{"formula": "amorphous Ga-Zn-O with Ga:Zn = 5:1", "case": "O atom (bonded to 3 Ga; 1.57 Å from the defect) at interstitial H (charge +1; as a hydroxyl; nearest metals Ga at 2.5 Å, Ga at 2.6 Å, Ga at 2.6 Å, Ga at 2.7 Å and Ga at 3.3 Å)", "xc": "HSE06 on r²SCAN geometries", "remark": "such values missed their lab check; a learned potential made the glass; includes a lasting rearrangement of the glass", "quadrupole coupling C_Q of ¹⁷O [MHz]": -3.16}
{"formula": "amorphous Ga-Zn-O with Ga:Zn = 1:5", "case": "O atom (bonded to 4 Zn; 2.75 Å from the defect) at interstitial H (charge -1; as H on metal; nearest metals Zn at 1.6 Å, Zn at 1.6 Å, Zn at 2.8 Å, Zn at 2.9 Å and Zn at 3.2 Å)", "xc": "HSE06 on r²SCAN geometries", "remark": "such values missed their lab check; a learned potential made the glass; usually not the lowest form at this charge; includes a lasting rearrangement of the glass", "quadrupole coupling C_Q of ¹⁷O [MHz]": -2.75}
{"formula": "amorphous phase of In-Ga-Zn-O with 1:4:1 cation stoichiometry", "case": "O atom (bonded to 2 In and 2 Ga; 3.28 Å from the defect) at an O vacancy (charge 0; the missing O was bonded to 3 Ga; nearest metals Ga at 1.5 Å, Ga at 1.7 Å, Ga at 2.5 Å, Ga at 3.3 Å and Ga at 3.5 Å)", "xc": "LAK on r²SCAN geometries", "remark": "such values missed their lab check; a learned potential made the glass", "quadrupole coupling C_Q of ¹⁷O [MHz]": 3.19}
{"formula": "amorphous In-Ga-Zn oxide (In:Ga:Zn = 3:2:1)", "case": "O atom (bonded to 3 In and 1 Ga at 1.93 to 2.43 Å), defect-free, quenched sample 7", "xc": "LAK on r²SCAN geometries", "remark": "such values missed their lab check; a learned potential made the glass", "quadrupole coupling C_Q of ¹⁷O [MHz]": -2.25}
{"formula": "amorphous In-Ga-Zn oxide (In:Ga:Zn = 4:1:1)", "case": "O atom (bonded to 2 In and 1 Zn at 2.00 to 2.11 Å), defect-free, quenched sample 6", "xc": "LAK on r²SCAN geometries", "remark": "such values missed their lab check; a learned potential made the glass", "quadrupole coupling C_Q of ¹⁷O [MHz]": 3.30}
{"formula": "amorphous phase of In-Ga-Zn-O with 2:3:1 cation stoichiometry", "case": "O atom (bonded to 2 In and 1 Ga at 1.82 to 2.23 Å), sample 7, generated by quenching, no defect introduced", "xc": "r²SCAN with semicore states", "remark": "such values missed their lab check; a learned potential made the glass", "quadrupole coupling C_Q of ¹⁷O [MHz]": -3.16}
{"formula": "amorphous In-Ga oxide (In:Ga = 1:1)", "case": "O atom (bonded to 3 In; 3.35 Å from the defect) at interstitial H (charge +1; as a hydroxyl; nearest metals In at 2.6 Å, In at 2.6 Å, In at 3.0 Å, In at 3.4 Å and In at 3.4 Å)", "xc": "LAK on r²SCAN geometries", "remark": "such values missed their lab check; a learned potential made the glass", "quadrupole coupling C_Q of ¹⁷O [MHz]": 4.97}
{"formula": "amorphous In-Ga oxide (In:Ga = 2:1)", "case": "O atom (bonded to 2 In and 1 Ga at 1.81 to 2.25 Å), defect-free, quenched sample 6", "xc": "LAK on r²SCAN geometries", "remark": "such values missed their lab check; a learned potential made the glass", "quadrupole coupling C_Q of ¹⁷O [MHz]": -5.35}
{"formula": "amorphous In-Ga-O with In:Ga = 1:5", "case": "O atom (bonded to 1 In and 2 Ga; to 2 Ga without the defect; 2.67 Å from the defect) at interstitial H (charge -1; as H on metal; nearest metals In at 1.7 Å, Ga at 2.3 Å, Ga at 2.7 Å, Ga at 2.9 Å and Ga at 3.0 Å)", "xc": "LAK on r²SCAN geometries", "remark": "such values missed their lab check; a learned potential made the glass; usually not the lowest form at this charge; includes a lasting rearrangement of the glass", "quadrupole coupling C_Q of ¹⁷O [MHz]": 4.94}
{"formula": "amorphous In-Zn oxide (In:Zn = 1:2)", "case": "O atom (bonded to 4 Zn at 1.92 to 2.00 Å), defect-free, quenched sample 3", "xc": "r²SCAN with semicore states", "remark": "such values missed their lab check; a learned potential made the glass", "quadrupole coupling C_Q of ¹⁷O [MHz]": 0.60}
{"formula": "amorphous phase of In-Ga-Zn-O with 2:1:2 cation stoichiometry", "case": "O atom (bonded to 1 In and 3 Zn; to 2 In and 2 Zn without the defect; 3.61 Å from the defect) at an O vacancy (charge +2; the missing O was bonded to 1 In and 3 Zn; nearest metals Zn at 1.9 Å, Zn at 2.4 Å, Zn at 2.4 Å, In at 2.6 Å and Zn at 3.1 Å)", "xc": "HSE06 on r²SCAN geometries", "remark": "such values missed their lab check; a learned potential made the glass", "quadrupole coupling C_Q of ¹⁷O [MHz]": 3.39}
{"formula": "amorphous Ga-Zn-O with Ga:Zn = 1:2", "case": "O atom (bonded to 1 Ga and 2 Zn at 1.84 to 2.01 Å), sample 7, generated by quenching, no defect introduced", "xc": "LAK on r²SCAN geometries", "remark": "such values missed their lab check; a learned potential made the glass", "quadrupole coupling C_Q of ¹⁷O [MHz]": -3.62}
{"formula": "amorphous In-Zn-O with In:Zn = 1:5", "case": "O atom (bonded to 1 In and 3 Zn; 3.95 Å from the defect) at an O vacancy holding two H (charge +2; as one H on metal and a hydroxyl; the missing O was bonded to 4 Zn; nearest metals Zn at 1.9 Å, Zn at 2.0 Å, Zn at 2.2 Å, Zn at 2.4 Å and Zn at 2.7 Å)", "xc": "HSE06 on r²SCAN geometries", "remark": "such values missed their lab check; a learned potential made the glass", "quadrupole coupling C_Q of ¹⁷O [MHz]": 2.47}
{"formula": "amorphous In-Ga oxide (In:Ga = 1:2)", "case": "O atom (bonded to 2 In and 2 Ga at 1.88 to 2.27 Å), defect-free, quenched sample 4", "xc": "r²SCAN with semicore states", "remark": "such values missed their lab check; a learned potential made the glass", "quadrupole coupling C_Q of ¹⁷O [MHz]": 1.74}
{"formula": "amorphous In-Zn-O with In:Zn = 5:1", "case": "O atom (bonded to 3 In and 2 Zn; 3.33 Å from the defect) at an O vacancy (charge +2; the missing O was bonded to 4 In; nearest metals In at 2.4 Å, In at 2.4 Å, In at 2.5 Å, In at 2.6 Å and Zn at 3.7 Å)", "xc": "LAK on r²SCAN geometries", "remark": "such values missed their lab check; a learned potential made the glass", "quadrupole coupling C_Q of ¹⁷O [MHz]": 2.50}
{"formula": "amorphous Ga2O3", "case": "O atom (bonded to 3 Ga; 2.53 Å from the defect) at interstitial H (charge -1; as H on metal; nearest metals Ga at 1.6 Å, Ga at 1.8 Å, Ga at 2.8 Å, Ga at 2.8 Å and Ga at 3.0 Å)", "xc": "DFT (r2SCAN)", "remark": "such values missed their lab check; a learned potential made the glass; usually not the lowest form at this charge; includes a lasting rearrangement of the glass", "quadrupole coupling C_Q of ¹⁷O [MHz]": 4.05, "field-gradient asymmetry η": 0.68}
{"formula": "amorphous In-Zn-O with In:Zn = 2:1", "case": "O atom (bonded to 2 In and 2 Zn; 2.85 Å from the defect) at an O vacancy (charge +2; the missing O was bonded to 3 In and 1 Zn; nearest metals In at 2.3 Å, In at 2.3 Å, In at 2.6 Å, Zn at 2.7 Å and In at 3.3 Å)", "xc": "HSE06 on r²SCAN geometries", "remark": "such values missed their lab check; a learned potential made the glass; includes a lasting rearrangement of the glass", "quadrupole coupling C_Q of ¹⁷O [MHz]": -2.18}
{"formula": "amorphous In-Ga-Zn oxide (In:Ga:Zn = 3:1:1)", "case": "O atom (bonded to 1 In, 1 Ga and 1 Zn at 1.82 to 2.21 Å), defect-free, quenched sample 7", "xc": "LAK on r²SCAN geometries", "remark": "such values missed their lab check; a learned potential made the glass", "quadrupole coupling C_Q of ¹⁷O [MHz]": -4.31}
{"formula": "amorphous Ga-Zn oxide (Ga:Zn = 2:1)", "case": "O atom (bonded to 3 Ga; 3.40 Å from the defect) at an O vacancy holding two H (charge 0; as two H on metals; the missing O was bonded to 2 Ga and 2 Zn; nearest metals Zn at 1.7 Å, Ga at 2.0 Å, Ga at 2.2 Å, Zn at 2.4 Å and Zn at 3.5 Å)", "xc": "LAK on r²SCAN geometries", "remark": "such values missed their lab check; a learned potential made the glass", "quadrupole coupling C_Q of ¹⁷O [MHz]": 6.84}
{"formula": "amorphous In-Ga-O with In:Ga = 3:1", "case": "O atom (bonded to 1 In and 2 Ga at 1.84 to 2.17 Å), sample 7, generated by quenching, no defect introduced", "xc": "r²SCAN with semicore states", "remark": "such values missed their lab check; a learned potential made the glass", "quadrupole coupling C_Q of ¹⁷O [MHz]": 5.79}
{"formula": "amorphous InGaZnO4 of low density (5.24 g/cm³)", "case": "O atom (bonded to 3 Zn; 3.00 Å from the defect) at an O vacancy with one H 3.7 Å away (charge -1; as H on metal; the missing O was bonded to 1 In and 2 Zn; the metals nearest to the vacant site are In at 1.7 Å, Zn at 1.8 Å, Zn at 1.9 Å, Zn at 2.5 Å and Zn at 3.2 Å)", "xc": "LAK on r²SCAN geometries", "remark": "such values missed their lab check; a learned potential made the glass; metals trap two of the electrons, and in HSE06 such forms are almost never as stable as charge +1", "quadrupole coupling C_Q of ¹⁷O [MHz]": 3.76}
{"formula": "amorphous phase of In-Ga-Zn-O with 5:1:6 cation stoichiometry", "case": "O atom (bonded to 2 In, 1 Ga and 1 Zn; 3.07 Å from the defect) at an O vacancy (charge 0; the missing O was bonded to 3 In; nearest metals In at 1.5 Å, In at 2.2 Å, In at 2.6 Å, In at 3.5 Å and Zn at 3.5 Å)", "xc": "DFT (r2SCAN)", "remark": "such values missed their lab check; a learned potential made the glass; includes a lasting rearrangement of the glass", "quadrupole coupling C_Q of ¹⁷O [MHz]": 4.02, "field-gradient asymmetry η": 0.73}
{"formula": "amorphous In-Zn-O with In:Zn = 1:1", "case": "O atom (bonded to 3 In; 3.48 Å from the defect) at interstitial H (charge +1; as a hydroxyl; nearest metals In at 2.6 Å, In at 2.7 Å, In at 2.8 Å, Zn at 3.0 Å and In at 3.1 Å)", "xc": "DFT (r2SCAN)", "remark": "such values missed their lab check; a learned potential made the glass", "quadrupole coupling C_Q of ¹⁷O [MHz]": 2.43, "field-gradient asymmetry η": 0.25}
{"formula": "amorphous phase of In-Ga-Zn-O with 1:2:1 cation stoichiometry", "case": "O atom (bonded to 2 In and 1 Ga at 1.84 to 2.32 Å), sample 6, generated by quenching, no defect introduced", "xc": "r²SCAN with semicore states", "remark": "such values missed their lab check; a learned potential made the glass", "quadrupole coupling C_Q of ¹⁷O [MHz]": 5.18}